Simulation summary

Crystal  Symmetry  Functional  net magnetization [μ_B/atom]
lead hafnate (PbHfO3)  R-3  r2SCAN meta-GGA  0.00